Relaxed structures from a DFT study of these cases:
- a 2-atom Pt cluster on bare rutile TiO2(110)
- a single Pt adatom on bare rutile TiO2(110)
- a 3-atom Pt cluster on bare rutile TiO2(110)
- a 4-atom Pt cluster on bare rutile TiO2(110)
- a 5-atom Pt cluster on bare rutile TiO2(110)
- a 6-atom Pt cluster on bare rutile TiO2(110)

They can include metastable forms and reference structures, such as a clean host or a free molecule. Learned potentials proposed many of the starting structures, and made any amorphous part.

A slab (H12O78PtTi36), relaxed in r2SCAN+rVV10 with the first 54 atoms held:
127
Lattice="10.9719 0 0 3.3121 10.4601 0 0 0 28.6" pbc="T T F"
H 0.693 0.504 2
H 3.074 2.247 2
H 5.455 3.991 2
H 7.836 5.734 2
H 10.216 7.477 2
H 12.597 9.221 2
H 6.2 1.511 2.433
O 2.484 1.582 2.391
O 4.865 3.325 2.391
H 8.581 3.255 2.433
H 10.962 4.998 2.433
O 7.245 5.068 2.391
H 2.371 6.741 2.433
O 9.626 6.812 2.391
H 4.751 8.485 2.433
O 12.007 8.555 2.391
H 7.132 10.228 2.433
O 3.415 10.298 2.391
O 6.676 0.872 3.001
O 9.057 2.615 3.001
O 11.438 4.358 3.001
O 2.846 6.102 3.001
O 5.227 7.845 3.001
O 7.608 9.588 3.001
Ti 0 0 4.27
Ti 5.486 0 4.27
O 9.032 0.152 4.27
O 4.321 1.591 4.27
Ti 2.381 1.743 4.27
Ti 7.867 1.743 4.27
O 11.413 1.895 4.27
O 6.701 3.335 4.27
Ti 4.761 3.487 4.27
Ti 10.247 3.487 4.27
O 2.821 3.639 4.27
O 9.082 5.078 4.27
Ti 1.656 5.23 4.27
Ti 7.142 5.23 4.27
O 5.202 5.382 4.27
O 11.463 6.822 4.27
Ti 4.037 6.973 4.27
Ti 9.523 6.973 4.27
O 7.583 7.125 4.27
O 2.871 8.565 4.27
Ti 6.417 8.717 4.27
Ti 11.903 8.717 4.27
O 9.964 8.869 4.27
O 5.252 10.308 4.27
O 6.676 0.872 5.538
O 9.057 2.615 5.538
O 11.438 4.358 5.538
O 2.846 6.102 5.538
O 5.227 7.845 5.538
O 7.608 9.588 5.538
O 2.41 1.72 6.314
O 4.782 3.445 6.299
O 7.179 5.205 6.296
O 9.557 6.943 6.308
O 11.932 8.685 6.296
O 3.361 10.439 6.298
Ti 5.967 4.293 7.42
Ti 13.168 9.566 7.42
O 8.643 0.691 7.506
O 11.023 2.438 7.537
O 2.432 4.182 7.537
O 4.816 5.924 7.506
Ti 8.372 6.051 7.469
O 7.198 7.65 7.514
Ti 10.766 7.803 7.469
O 9.589 9.402 7.514
Ti 6.721 0.827 7.621
Ti 1.283 0.858 7.551
O 4.762 1.017 7.589
Ti 3.575 2.531 7.551
O 7.127 2.759 7.579
O 9.508 4.503 7.582
O 11.893 6.249 7.581
Ti 5.265 7.799 7.621
O 3.302 7.994 7.579
O 5.677 9.722 7.589
Ti 9.1 2.572 7.674
Ti 11.479 4.313 7.682
Ti 2.886 6.053 7.673
Ti 7.653 9.536 7.686
O 10.919 0.03 8.813
O 2.401 1.73 8.848
O 4.762 3.556 8.813
O 7.159 5.23 8.84
O 9.539 6.965 8.848
O 11.911 8.71 8.84
O 6.759 0.784 9.516
O 9.114 2.548 9.539
O 11.489 4.299 9.545
O 2.903 6.035 9.539
O 5.296 7.748 9.517
O 7.701 9.472 9.512
Ti 4.783 3.471 10.604
Ti 7.176 5.193 10.628
Ti 9.565 6.928 10.642
Ti 11.94 8.682 10.628
Ti 3.332 10.444 10.604
O 4.444 1.613 10.664
O 5.206 10.206 10.665
Ti 5.617 0.007 10.898
Ti 2.494 1.601 10.918
O 6.72 3.345 10.917
O 9.095 5.079 10.948
O 11.469 6.818 10.949
O 2.868 8.559 10.917
Ti 6.383 8.602 10.899
O 9.073 0.064 10.99
Ti 7.934 1.729 11
O 11.503 1.783 11.046
Ti 10.311 3.435 11.014
O 2.913 3.527 11.046
Ti 1.698 5.162 11.014
O 5.286 5.325 10.99
Ti 4.041 6.913 11
O 7.658 7.075 11.015
O 10.001 8.79 11.015
O 6.687 0.863 12.051
O 9.097 2.587 12.084
O 11.476 4.317 12.092
O 2.872 6.064 12.084
O 5.244 7.841 12.051
O 7.472 9.786 12.076
Pt 3.173 0.675 13.061

A slab (H12O78PtTi36), relaxed in PBEsol with the first 54 atoms held:
127
Lattice="10.9719 0 0 3.3121 10.4601 0 0 0 28.6" pbc="T T F"
H 0.693 0.504 2
H 3.074 2.247 2
H 5.455 3.991 2
H 7.836 5.734 2
H 10.216 7.477 2
H 12.597 9.221 2
H 6.2 1.511 2.433
O 2.484 1.582 2.391
O 4.865 3.325 2.391
H 8.581 3.255 2.433
H 10.962 4.998 2.433
O 7.245 5.068 2.391
H 2.371 6.741 2.433
O 9.626 6.812 2.391
H 4.751 8.485 2.433
O 12.007 8.555 2.391
H 7.132 10.228 2.433
O 3.415 10.298 2.391
O 6.676 0.872 3.001
O 9.057 2.615 3.001
O 11.438 4.358 3.001
O 2.846 6.102 3.001
O 5.227 7.845 3.001
O 7.608 9.588 3.001
Ti 0 0 4.27
Ti 5.486 0 4.27
O 9.032 0.152 4.27
O 4.321 1.591 4.27
Ti 2.381 1.743 4.27
Ti 7.867 1.743 4.27
O 11.413 1.895 4.27
O 6.701 3.335 4.27
Ti 4.761 3.487 4.27
Ti 10.247 3.487 4.27
O 2.821 3.639 4.27
O 9.082 5.078 4.27
Ti 1.656 5.23 4.27
Ti 7.142 5.23 4.27
O 5.202 5.382 4.27
O 11.463 6.822 4.27
Ti 4.037 6.973 4.27
Ti 9.523 6.973 4.27
O 7.583 7.125 4.27
O 2.871 8.565 4.27
Ti 6.417 8.717 4.27
Ti 11.903 8.717 4.27
O 9.964 8.869 4.27
O 5.252 10.308 4.27
O 6.676 0.872 5.538
O 9.057 2.615 5.538
O 11.438 4.358 5.538
O 2.846 6.102 5.538
O 5.227 7.845 5.538
O 7.608 9.588 5.538
O 2.411 1.721 6.319
O 4.781 3.444 6.302
O 7.179 5.207 6.3
O 9.557 6.945 6.312
O 11.932 8.687 6.3
O 3.364 10.441 6.301
Ti 5.981 4.273 7.42
Ti 13.186 9.548 7.42
O 8.642 0.693 7.508
O 11.022 2.44 7.54
O 2.431 4.184 7.54
O 4.815 5.926 7.508
Ti 8.387 6.033 7.471
O 7.196 7.652 7.517
Ti 10.782 7.785 7.471
O 9.589 9.404 7.517
Ti 1.3 0.839 7.555
Ti 6.732 0.812 7.621
O 4.764 1.016 7.588
Ti 3.59 2.512 7.555
O 7.128 2.759 7.577
O 9.51 4.502 7.579
O 11.894 6.248 7.579
Ti 5.277 7.785 7.621
O 3.303 7.993 7.577
O 5.678 9.721 7.588
Ti 9.11 2.558 7.675
Ti 11.49 4.299 7.683
Ti 2.897 6.04 7.674
Ti 7.665 9.522 7.69
O 10.918 0.031 8.813
O 4.763 3.558 8.813
O 7.161 5.229 8.841
O 9.54 6.964 8.849
O 11.913 8.709 8.841
O 2.407 1.724 8.852
O 6.756 0.787 9.517
O 9.113 2.551 9.539
O 11.488 4.301 9.546
O 2.902 6.038 9.539
O 5.295 7.752 9.518
O 7.7 9.474 9.513
Ti 4.779 3.478 10.605
Ti 7.175 5.196 10.628
Ti 9.565 6.93 10.643
Ti 11.94 8.685 10.629
Ti 3.328 10.451 10.605
O 4.451 1.621 10.673
O 5.198 10.203 10.672
Ti 5.624 0.011 10.899
Ti 2.498 1.598 10.917
O 6.717 3.35 10.927
O 2.866 8.564 10.927
Ti 6.38 8.6 10.899
O 9.07 0.065 10.993
Ti 7.935 1.736 10.998
Ti 10.312 3.44 11.013
O 9.093 5.083 10.958
Ti 1.697 5.166 11.012
O 5.287 5.33 10.993
O 11.468 6.822 10.958
Ti 4.039 6.917 10.998
O 7.658 7.077 11.019
O 10 8.792 11.019
O 11.507 1.787 11.054
O 2.91 3.526 11.054
O 6.694 0.864 12.05
O 9.1 2.589 12.081
O 11.475 4.322 12.089
O 2.872 6.063 12.081
O 5.242 7.836 12.05
O 7.472 9.787 12.071
Pt 3.174 0.673 13.044

A slab (H12O78PtTi36), relaxed in rev-vdW-DF2 with the first 54 atoms held:
127
Lattice="10.9719 0 0 3.3121 10.4601 0 0 0 28.6" pbc="T T F"
H 0.693 0.504 2
H 3.074 2.247 2
H 5.455 3.991 2
H 7.836 5.734 2
H 10.216 7.477 2
H 12.597 9.221 2
H 6.2 1.511 2.433
O 2.484 1.582 2.391
O 4.865 3.325 2.391
H 8.581 3.255 2.433
H 10.962 4.998 2.433
O 7.245 5.068 2.391
H 2.371 6.741 2.433
O 9.626 6.812 2.391
H 4.751 8.485 2.433
O 12.007 8.555 2.391
H 7.132 10.228 2.433
O 3.415 10.298 2.391
O 6.676 0.872 3.001
O 9.057 2.615 3.001
O 11.438 4.358 3.001
O 2.846 6.102 3.001
O 5.227 7.845 3.001
O 7.608 9.588 3.001
Ti 0 0 4.27
Ti 5.486 0 4.27
O 9.032 0.152 4.27
O 4.321 1.591 4.27
Ti 2.381 1.743 4.27
Ti 7.867 1.743 4.27
O 11.413 1.895 4.27
O 6.701 3.335 4.27
Ti 4.761 3.487 4.27
Ti 10.247 3.487 4.27
O 2.821 3.639 4.27
O 9.082 5.078 4.27
Ti 1.656 5.23 4.27
Ti 7.142 5.23 4.27
O 5.202 5.382 4.27
O 11.463 6.822 4.27
Ti 4.037 6.973 4.27
Ti 9.523 6.973 4.27
O 7.583 7.125 4.27
O 2.871 8.565 4.27
Ti 6.417 8.717 4.27
Ti 11.903 8.717 4.27
O 9.964 8.869 4.27
O 5.252 10.308 4.27
O 6.676 0.872 5.538
O 9.057 2.615 5.538
O 11.438 4.358 5.538
O 2.846 6.102 5.538
O 5.227 7.845 5.538
O 7.608 9.588 5.538
O 2.41 1.72 6.331
O 4.782 3.443 6.315
O 7.182 5.202 6.312
O 9.56 6.94 6.325
O 11.934 8.682 6.312
O 3.364 10.438 6.314
Ti 5.952 4.31 7.438
Ti 13.158 9.587 7.438
O 8.643 0.69 7.526
O 4.817 5.923 7.526
Ti 8.359 6.07 7.492
O 7.199 7.65 7.533
Ti 10.755 7.823 7.492
O 9.589 9.4 7.533
Ti 6.712 0.842 7.648
Ti 1.274 0.879 7.578
O 4.763 1.017 7.614
O 11.022 2.438 7.558
Ti 3.559 2.548 7.578
O 7.127 2.759 7.608
O 2.433 4.183 7.559
O 9.51 4.502 7.611
O 11.894 6.247 7.611
Ti 5.254 7.813 7.648
O 3.302 7.993 7.608
O 5.677 9.721 7.614
Ti 9.091 2.585 7.71
Ti 11.47 4.326 7.718
Ti 2.876 6.066 7.709
Ti 7.645 9.548 7.72
O 10.916 0.032 8.849
O 4.762 3.56 8.849
O 2.398 1.734 8.884
O 7.159 5.233 8.878
O 9.539 6.966 8.886
O 11.909 8.711 8.878
O 7.705 9.466 9.549
O 6.761 0.776 9.555
O 9.117 2.544 9.582
O 11.493 4.294 9.59
O 2.907 6.031 9.582
O 5.303 7.744 9.556
Ti 4.784 3.47 10.645
Ti 3.335 10.443 10.645
O 4.448 1.606 10.706
Ti 7.178 5.19 10.671
Ti 9.57 6.921 10.687
Ti 11.943 8.68 10.672
O 5.212 10.2 10.705
Ti 5.625 0 10.949
Ti 6.388 8.594 10.949
O 9.074 0.061 11.049
Ti 2.503 1.59 10.983
O 6.722 3.338 10.965
O 9.099 5.071 11.001
O 5.289 5.324 11.049
O 11.476 6.812 11.001
O 2.874 8.555 10.965
Ti 7.938 1.727 11.057
O 11.507 1.781 11.11
Ti 10.316 3.431 11.073
O 2.915 3.523 11.109
Ti 1.702 5.158 11.073
Ti 4.044 6.91 11.056
O 7.663 7.073 11.075
O 10.002 8.785 11.076
O 6.689 0.861 12.115
O 5.246 7.839 12.115
O 7.473 9.785 12.139
O 9.099 2.585 12.153
O 11.478 4.316 12.162
O 2.875 6.062 12.153
Pt 3.17 0.678 13.134

A slab (H12O78Pt2Ti36, net moment 2 μB), relaxed in r2SCAN+rVV10 with the first 54 atoms held:
128
Lattice="10.9719 0 0 3.3121 10.4601 0 0 0 28.6" pbc="T T F"
H 0.693 0.504 2
H 3.074 2.247 2
H 5.455 3.991 2
H 7.836 5.734 2
H 10.216 7.477 2
H 12.597 9.221 2
H 6.2 1.511 2.433
O 2.484 1.582 2.391
O 4.865 3.325 2.391
H 8.581 3.255 2.433
H 10.962 4.998 2.433
O 7.245 5.068 2.391
H 2.371 6.741 2.433
O 9.626 6.812 2.391
H 4.751 8.485 2.433
O 12.007 8.555 2.391
H 7.132 10.228 2.433
O 3.415 10.298 2.391
O 6.676 0.872 3.001
O 9.057 2.615 3.001
O 11.438 4.358 3.001
O 2.846 6.102 3.001
O 5.227 7.845 3.001
O 7.608 9.588 3.001
Ti 0 0 4.27
Ti 5.486 0 4.27
O 9.032 0.152 4.27
O 4.321 1.591 4.27
Ti 2.381 1.743 4.27
Ti 7.867 1.743 4.27
O 11.413 1.895 4.27
O 6.701 3.335 4.27
Ti 4.761 3.487 4.27
Ti 10.247 3.487 4.27
O 2.821 3.639 4.27
O 9.082 5.078 4.27
Ti 1.656 5.23 4.27
Ti 7.142 5.23 4.27
O 5.202 5.382 4.27
O 11.463 6.822 4.27
Ti 4.037 6.973 4.27
Ti 9.523 6.973 4.27
O 7.583 7.125 4.27
O 2.871 8.565 4.27
Ti 6.417 8.717 4.27
Ti 11.903 8.717 4.27
O 9.964 8.869 4.27
O 5.252 10.308 4.27
O 6.676 0.872 5.538
O 9.057 2.615 5.538
O 11.438 4.358 5.538
O 2.846 6.102 5.538
O 5.227 7.845 5.538
O 7.608 9.588 5.538
O 2.4 1.726 6.306
O 4.779 3.47 6.303
O 7.165 5.216 6.304
O 9.544 6.958 6.304
O 11.93 8.705 6.304
O 3.339 10.447 6.306
Ti 6.007 4.28 7.45
Ti 10.784 7.786 7.449
Ti 1.259 0.795 7.509
O 11.022 2.439 7.55
Ti 3.61 2.532 7.466
Ti 8.4 6.026 7.462
Ti 13.179 9.536 7.467
O 8.643 0.693 7.553
O 4.743 1.026 7.564
O 7.123 2.771 7.562
O 2.433 4.181 7.553
O 9.502 4.514 7.564
O 4.815 5.923 7.552
O 11.883 6.257 7.562
O 7.195 7.665 7.555
O 3.293 7.999 7.564
O 9.575 9.408 7.553
O 5.676 9.74 7.562
Ti 6.722 0.817 7.684
Ti 9.113 2.55 7.683
Ti 11.491 4.299 7.683
Ti 2.893 6.049 7.684
Ti 5.281 7.779 7.682
Ti 7.66 9.528 7.683
O 2.396 1.734 8.837
O 4.787 3.487 8.838
O 7.159 5.224 8.842
O 9.536 6.964 8.842
O 11.909 8.702 8.838
O 3.33 10.452 8.837
O 6.701 0.85 9.527
O 9.084 2.592 9.531
O 11.461 4.334 9.531
O 2.87 6.079 9.528
O 5.254 7.823 9.531
O 7.631 9.564 9.531
Ti 4.807 3.492 10.622
Ti 7.167 5.221 10.629
Ti 9.535 6.955 10.629
Ti 11.896 8.683 10.623
Ti 2.464 1.776 10.675
Ti 14.238 10.399 10.675
O 4.345 1.633 10.939
O 11.461 1.841 10.939
O 2.835 8.563 10.94
O 5.245 10.33 10.928
O 9.048 0.078 10.953
Ti 7.881 1.733 11.012
O 6.705 3.366 10.956
Ti 10.258 3.482 11.013
O 2.898 3.609 10.953
O 9.073 5.102 10.962
Ti 1.672 5.22 11.012
O 5.263 5.335 10.969
O 11.442 6.835 10.957
Ti 4.059 6.953 11.012
O 7.632 7.069 10.975
Ti 6.443 8.69 11.013
O 10 8.805 10.969
Ti 8.82 10.439 11.012
O 6.694 0.858 12.076
O 9.081 2.589 12.076
O 11.466 4.335 12.076
O 2.864 6.089 12.077
O 5.234 7.841 12.076
O 7.619 9.587 12.076
Pt 1.213 0.85 12.813
Pt 1.218 0.836 15.175

A slab (H12O78Pt2Ti36, net moment 2 μB), relaxed in r2SCAN+rVV10 with the first 54 atoms held:
128
Lattice="10.9719 0 0 3.3121 10.4601 0 0 0 28.6" pbc="T T F"
H 0.693 0.504 2
H 3.074 2.247 2
H 5.455 3.991 2
H 7.836 5.734 2
H 10.216 7.477 2
H 12.597 9.221 2
H 6.2 1.511 2.433
O 2.484 1.582 2.391
O 4.865 3.325 2.391
H 8.581 3.255 2.433
H 10.962 4.998 2.433
O 7.245 5.068 2.391
H 2.371 6.741 2.433
O 9.626 6.812 2.391
H 4.751 8.485 2.433
O 12.007 8.555 2.391
H 7.132 10.228 2.433
O 3.415 10.298 2.391
O 6.676 0.872 3.001
O 9.057 2.615 3.001
O 11.438 4.358 3.001
O 2.846 6.102 3.001
O 5.227 7.845 3.001
O 7.608 9.588 3.001
Ti 0 0 4.27
Ti 5.486 0 4.27
O 9.032 0.152 4.27
O 4.321 1.591 4.27
Ti 2.381 1.743 4.27
Ti 7.867 1.743 4.27
O 11.413 1.895 4.27
O 6.701 3.335 4.27
Ti 4.761 3.487 4.27
Ti 10.247 3.487 4.27
O 2.821 3.639 4.27
O 9.082 5.078 4.27
Ti 1.656 5.23 4.27
Ti 7.142 5.23 4.27
O 5.202 5.382 4.27
O 11.463 6.822 4.27
Ti 4.037 6.973 4.27
Ti 9.523 6.973 4.27
O 7.583 7.125 4.27
O 2.871 8.565 4.27
Ti 6.417 8.717 4.27
Ti 11.903 8.717 4.27
O 9.964 8.869 4.27
O 5.252 10.308 4.27
O 6.676 0.872 5.538
O 9.057 2.615 5.538
O 11.438 4.358 5.538
O 2.846 6.102 5.538
O 5.227 7.845 5.538
O 7.608 9.588 5.538
O 2.381 1.721 6.316
O 4.77 3.464 6.297
O 7.162 5.22 6.299
O 9.542 6.96 6.298
O 11.935 8.716 6.297
O 3.354 10.458 6.315
Ti 5.962 4.311 7.433
Ti 10.772 7.833 7.432
O 8.635 0.702 7.549
Ti 3.555 2.544 7.478
O 7.112 2.772 7.545
O 9.498 4.521 7.542
O 4.806 5.922 7.528
Ti 8.368 6.07 7.458
O 11.888 6.263 7.539
O 7.196 7.663 7.531
O 9.583 9.413 7.534
Ti 13.174 9.606 7.477
Ti 1.228 0.839 7.606
O 4.748 1.021 7.561
O 11.018 2.452 7.575
O 2.426 4.186 7.553
Ti 11.468 4.335 7.644
Ti 5.254 7.812 7.644
O 3.298 7.998 7.565
O 5.677 9.732 7.588
Ti 6.7 0.846 7.661
Ti 9.079 2.595 7.672
Ti 2.872 6.082 7.666
Ti 7.642 9.554 7.671
O 10.948 0.002 8.848
O 2.437 1.727 8.849
O 4.785 3.51 8.829
O 7.156 5.227 8.842
O 9.538 6.964 8.842
O 11.908 8.682 8.829
O 6.696 0.856 9.533
O 9.023 2.647 9.518
O 11.433 4.401 9.515
O 2.866 6.086 9.534
O 5.272 7.77 9.516
O 7.681 9.524 9.52
Ti 4.8 3.491 10.609
Ti 7.155 5.224 10.625
Ti 9.544 6.959 10.625
Ti 11.899 8.691 10.609
O 11.477 1.94 10.712
O 5.224 10.239 10.707
Ti 2.464 1.765 10.781
Ti 14.237 10.417 10.78
O 8.998 0.07 10.861
O 4.392 1.65 10.853
Ti 10.276 3.543 10.923
Ti 6.427 8.638 10.924
Ti 7.868 1.734 10.985
O 6.719 3.373 10.979
O 2.902 3.607 10.971
O 9.061 5.102 10.98
Ti 1.68 5.238 10.997
O 5.266 5.342 10.976
O 11.435 6.837 10.969
Ti 4.05 6.943 10.998
O 7.64 7.078 10.989
O 2.828 8.572 10.963
O 9.983 8.806 10.987
Ti 8.834 10.447 10.985
O 6.693 0.862 12.067
O 9.186 2.479 12.08
O 11.455 4.34 12.05
O 2.863 6.092 12.077
O 5.244 7.842 12.051
O 7.514 9.703 12.08
Pt 2.345 0.315 12.802
Pt 11.043 1.404 12.804

A slab (H12O78Pt2Ti36, net moment 2 μB), relaxed in r2SCAN+rVV10 with the first 54 atoms held:
128
Lattice="10.9719 0 0 3.3121 10.4601 0 0 0 28.6" pbc="T T F"
H 0.693 0.504 2
H 3.074 2.247 2
H 5.455 3.991 2
H 7.836 5.734 2
H 10.216 7.477 2
H 12.597 9.221 2
H 6.2 1.511 2.433
O 2.484 1.582 2.391
O 4.865 3.325 2.391
H 8.581 3.255 2.433
H 10.962 4.998 2.433
O 7.245 5.068 2.391
H 2.371 6.741 2.433
O 9.626 6.812 2.391
H 4.751 8.485 2.433
O 12.007 8.555 2.391
H 7.132 10.228 2.433
O 3.415 10.298 2.391
O 6.676 0.872 3.001
O 9.057 2.615 3.001
O 11.438 4.358 3.001
O 2.846 6.102 3.001
O 5.227 7.845 3.001
O 7.608 9.588 3.001
Ti 0 0 4.27
Ti 5.486 0 4.27
O 9.032 0.152 4.27
O 4.321 1.591 4.27
Ti 2.381 1.743 4.27
Ti 7.867 1.743 4.27
O 11.413 1.895 4.27
O 6.701 3.335 4.27
Ti 4.761 3.487 4.27
Ti 10.247 3.487 4.27
O 2.821 3.639 4.27
O 9.082 5.078 4.27
Ti 1.656 5.23 4.27
Ti 7.142 5.23 4.27
O 5.202 5.382 4.27
O 11.463 6.822 4.27
Ti 4.037 6.973 4.27
Ti 9.523 6.973 4.27
O 7.583 7.125 4.27
O 2.871 8.565 4.27
Ti 6.417 8.717 4.27
Ti 11.903 8.717 4.27
O 9.964 8.869 4.27
O 5.252 10.308 4.27
O 6.676 0.872 5.538
O 9.057 2.615 5.538
O 11.438 4.358 5.538
O 2.846 6.102 5.538
O 5.227 7.845 5.538
O 7.608 9.588 5.538
O 2.401 1.731 6.31
O 4.773 3.467 6.295
O 7.179 5.226 6.292
O 9.545 6.96 6.314
O 11.912 8.692 6.293
O 3.343 10.454 6.295
Ti 6.006 4.365 7.408
Ti 13.087 9.552 7.409
O 8.638 0.697 7.532
Ti 1.208 0.853 7.471
O 11.022 2.434 7.539
Ti 3.599 2.607 7.471
O 2.437 4.181 7.539
O 4.811 5.93 7.533
Ti 6.695 0.856 7.642
O 4.743 1.031 7.556
O 7.124 2.767 7.552
O 9.507 4.503 7.581
Ti 8.405 6.12 7.554
O 11.894 6.25 7.581
O 7.182 7.673 7.559
Ti 5.247 7.828 7.641
Ti 10.689 7.797 7.554
O 3.297 7.998 7.553
O 9.572 9.424 7.559
O 5.669 9.744 7.555
Ti 9.076 2.599 7.656
Ti 11.462 4.337 7.686
Ti 2.865 6.088 7.656
Ti 7.622 9.579 7.691
O 0.022 0.002 8.844
O 4.765 3.476 8.844
O 7.115 5.202 8.796
O 9.534 6.973 8.84
O 11.952 8.743 8.796
O 2.394 1.738 8.855
O 6.68 0.869 9.534
O 9.091 2.567 9.531
O 11.499 4.286 9.536
O 2.891 6.062 9.532
O 5.24 7.848 9.535
O 7.602 9.607 9.536
Ti 2.393 1.739 10.649
Ti 4.777 3.484 10.631
Ti 7.179 5.187 10.586
Ti 11.945 8.68 10.587
Ti 3.324 10.452 10.631
O 9.03 5.039 10.75
O 11.527 6.869 10.755
O 7.561 7.04 10.819
O 10.063 8.873 10.819
O 6.67 3.334 10.941
Ti 9.497 7.022 10.928
O 2.894 8.602 10.942
Ti 6.376 8.68 10.949
Ti 5.543 0.037 10.951
O 9.106 0.121 10.96
O 4.3 1.594 10.997
Ti 7.905 1.722 10.995
O 11.47 1.862 11.008
Ti 10.238 3.466 10.967
O 2.847 3.583 11.008
Ti 1.689 5.244 10.966
O 5.22 5.312 10.96
Ti 4.057 6.939 10.996
O 5.269 10.336 10.997
O 6.703 0.838 12.068
O 9.067 2.637 12.068
O 11.312 4.54 12.123
O 2.834 6.107 12.069
O 5.264 7.818 12.068
O 7.75 9.408 12.134
Pt 10.13 6.14 13.121
Pt 8.745 8.053 13.35

A slab (H12O78Pt2Ti36, net moment 2 μB), relaxed in r2SCAN+rVV10 with the first 54 atoms held:
128
Lattice="10.9719 0 0 3.3121 10.4601 0 0 0 28.6" pbc="T T F"
H 0.693 0.504 2
H 3.074 2.247 2
H 5.455 3.991 2
H 7.836 5.734 2
H 10.216 7.477 2
H 12.597 9.221 2
H 6.2 1.511 2.433
O 2.484 1.582 2.391
O 4.865 3.325 2.391
H 8.581 3.255 2.433
H 10.962 4.998 2.433
O 7.245 5.068 2.391
H 2.371 6.741 2.433
O 9.626 6.812 2.391
H 4.751 8.485 2.433
O 12.007 8.555 2.391
H 7.132 10.228 2.433
O 3.415 10.298 2.391
O 6.676 0.872 3.001
O 9.057 2.615 3.001
O 11.438 4.358 3.001
O 2.846 6.102 3.001
O 5.227 7.845 3.001
O 7.608 9.588 3.001
Ti 0 0 4.27
Ti 5.486 0 4.27
O 9.032 0.152 4.27
O 4.321 1.591 4.27
Ti 2.381 1.743 4.27
Ti 7.867 1.743 4.27
O 11.413 1.895 4.27
O 6.701 3.335 4.27
Ti 4.761 3.487 4.27
Ti 10.247 3.487 4.27
O 2.821 3.639 4.27
O 9.082 5.078 4.27
Ti 1.656 5.23 4.27
Ti 7.142 5.23 4.27
O 5.202 5.382 4.27
O 11.463 6.822 4.27
Ti 4.037 6.973 4.27
Ti 9.523 6.973 4.27
O 7.583 7.125 4.27
O 2.871 8.565 4.27
Ti 6.417 8.717 4.27
Ti 11.903 8.717 4.27
O 9.964 8.869 4.27
O 5.252 10.308 4.27
O 6.676 0.872 5.538
O 9.057 2.615 5.538
O 11.438 4.358 5.538
O 2.846 6.102 5.538
O 5.227 7.845 5.538
O 7.608 9.588 5.538
O 2.397 1.726 6.309
O 4.777 3.471 6.306
O 7.164 5.219 6.305
O 9.543 6.959 6.305
O 11.929 8.707 6.306
O 3.337 10.451 6.309
Ti 1.211 0.862 7.509
Ti 3.574 2.584 7.473
Ti 5.965 4.339 7.452
O 4.814 5.921 7.547
Ti 8.351 6.093 7.465
Ti 10.75 7.831 7.452
O 9.576 9.409 7.549
Ti 13.135 9.593 7.473
O 8.644 0.694 7.551
O 4.741 1.029 7.571
O 11.021 2.44 7.551
O 7.12 2.774 7.567
O 2.433 4.18 7.551
O 9.5 4.519 7.567
O 11.881 6.261 7.565
O 7.196 7.664 7.552
O 3.29 8.001 7.572
O 5.674 9.743 7.574
Ti 6.696 0.852 7.683
Ti 9.07 2.606 7.684
Ti 11.455 4.341 7.684
Ti 2.869 6.084 7.683
Ti 5.242 7.836 7.687
Ti 7.629 9.573 7.686
O 2.393 1.742 8.844
O 4.785 3.487 8.843
O 7.158 5.224 8.846
O 9.537 6.967 8.846
O 11.909 8.706 8.843
O 3.322 10.457 8.844
O 6.703 0.849 9.53
O 9.075 2.602 9.531
O 11.456 4.341 9.53
O 2.87 6.077 9.531
O 5.248 7.821 9.532
O 7.636 9.565 9.533
Ti 4.806 3.491 10.628
Ti 7.165 5.221 10.633
Ti 9.536 6.96 10.633
Ti 11.899 8.685 10.629
Ti 2.472 1.758 10.682
Ti 14.257 10.384 10.682
O 4.352 1.631 10.943
O 11.457 1.849 10.934
O 2.836 8.556 10.942
O 5.251 10.322 10.903
O 9.058 0.077 10.959
Ti 7.889 1.728 11.011
O 6.707 3.366 10.958
Ti 10.251 3.497 11.01
O 2.898 3.601 10.958
O 9.072 5.105 10.968
Ti 1.678 5.217 11.011
O 5.264 5.333 10.975
O 11.444 6.836 10.958
Ti 4.064 6.948 11.015
O 7.633 7.07 10.978
Ti 6.446 8.695 11.016
O 10.003 8.805 10.976
Ti 8.828 10.44 11.015
O 6.7 0.857 12.079
O 9.084 2.592 12.076
O 11.465 4.335 12.076
O 2.866 6.085 12.08
O 5.234 7.844 12.078
O 7.62 9.59 12.079
Pt 1.1 1.011 12.816
Pt 1.423 0.582 15.12
